DFT results

amorphous HfO<sub>2</sub> initially with 6.7 OH per nm², after 1.7 per nm² of the OH were replaced with Cl, recoil ejection of Hf from the surface, kick along the outward normal to the Hf atom, which has 6 Hf-O and 1 Hf-Cl bonds to the surface and lies 3.57 Å below the highest atom, 1.19 nm² cell at 0 K, one trajectory after a recoil of 12.68 eV by r2SCAN molecular dynamics (remark: may be off, as the trajectory didn't conserve energy well; a learned potential made the glass) -> ΔPE at 14.8 fs 2.19 eV, ΔPE at 31.3 fs 5.16 eV, ΔPE at 53.8 fs 7.51 eV, ΔPE at 89.8 fs 9.73 eV, ΔPE at 151.3 fs 10.16 eV, ΔPE at 238.3 fs 9.18 eV